Computed values

Calculations on Nb₂GeB (No. 194) with r2SCAN yield an imaginary part of the interband dielectric function at 3 eV of 16 and an imaginary part of the interband dielectric function at 5 eV of 14.
Calculations on Bi₃CaSe₆ (No. 11) with r2SCAN+rVV10 yield an average volume per atom of 28.4 Å3/atom.
Calculations on C₁₂H₇FO₃ (No. 2) with r2SCAN+rVV10 yield a minimum carbon–hydrogen bond distance d_min of 1.08 Å, a minimum carbon–oxygen bond distance d_min of 1.21 Å, a smallest carbon–carbon separation d_min of 1.36 Å and a minimum carbon–fluorine bond distance d_min of 1.36 Å.
With r2SCAN+rVV10, we obtain for C₈H₅Cl₂NO (No. 14) a zz component of the O electric-field-gradient tensor in its principal axis system of -13.4 ×10²¹ V/m², an electric field gradient asymmetry η at the oxygen nucleus of 0.28, an O quadrupolar coupling constant CQ (absolute value) of 8.32 MHz, a highest ν_NQR(O) of 2.46 MHz, a zz component of the N electric-field-gradient tensor in its principal axis system of -6.39 ×10²¹ V/m² and an electric field gradient asymmetry η at the nitrogen nucleus of 0.36.
With r2SCAN, we obtain for Sc6MnZn5 (Immm) a Fermi-level DOS projected onto Sc 3d orbitals (per eV per Sc atom) of 1.17, a Fermi-level DOS projected onto Mn 3d orbitals (per eV per Mn atom) of 0.94 and a Fermi-level DOS projected onto Zn 3d orbitals (per eV per Zn atom) of 0.020.
Calculations on Nb3GaN (Cmcm) with r2SCAN yield a reflectivity for light of wavelength 450 nm of 54 %, a reflectivity for light of wavelength 550 nm of 56 %, a reflectivity for light of wavelength 633 nm of 57 % and a reflectivity for light of wavelength 650 nm of 57 %.
With r2SCAN, we obtain for Li2TmScSe4 (P2/m) a heat of formation of -1.89 eV per atom.
With r2SCAN+rVV10, we obtain for KFr₄Br₅ (No. 87) a minimum potassium–bromine bond distance d_min of 3.33 Å and a minimum francium–bromine bond distance d_min of 3.59 Å.
With r2SCAN+rVV10, we obtain for RhYCa₂ (No. 38) a ρλ along the worst axis of 31.6 ×10⁻¹⁶ Ω m².
With r2SCAN+rVV10, we obtain for C8H12MnN2O4S (Pmc21) a me* (DOS) of 6.0 m_0, an effective density of states for electrons at T = 300 K of 3.7e+20 cm⁻³, a splitting between the lowest CB and the next like-spin CB of 0.00 eV, a hole effective mass mp* of 9.6 m_0, a hole DOS effective mass of 8.7 m_0 and a valence band effective density of states Nv at 300 K of 6.4e+20 cm⁻³.
Calculations on TiVCAs (P63mc) with r2SCAN yield a minimum vanadium–carbon bond distance d_min of 2.10 Å, a minimum titanium–carbon bond distance d_min of 2.14 Å and a minimum vanadium–arsenic bond distance d_min of 2.51 Å.
Calculations on K6NiCl8 (Fm-3m) with r2SCAN+U+rVV10 yield a Ni local moment of 1.72 μ_B.
With r2SCAN, we obtain for Ga₃AuSc₂ (No. 25) a stiffness coefficient c11 of 120 GPa, a stiffness coefficient c12 of 62.1 GPa, a stiffness coefficient c13 of 60.2 GPa, a stiffness coefficient c22 of 188 GPa, a stiffness coefficient c23 of 84.3 GPa and a stiffness coefficient c33 of 210 GPa.
Calculations on SnPtGdLi (No. 216) with r2SCAN yield an average partial charge on lithium by Bader partitioning of 0.85 e, an average partial charge on gadolinium by Bader partitioning of 1.44 e, an average partial charge on platinum by Bader partitioning of -1.83 e and an average partial charge on tin by Bader partitioning of -0.46 e.
With r2SCAN, we obtain for Pt₂Rh₅Ni₂ (No. 12) an average volume per atom of 13.6 Å3/atom.
Calculations on NiAs-type nickel polonide with r2SCAN yield a ratio of absorption cross-section to particle volume for a small sphere suspended in water at wavelengths of 400 to 700 nm of 21 μm²/μm³ and a ratio of absorption cross-section to particle volume for a small sphere suspended in water at wavelengths of 700 to 1350 nm of 4.1 μm²/μm³.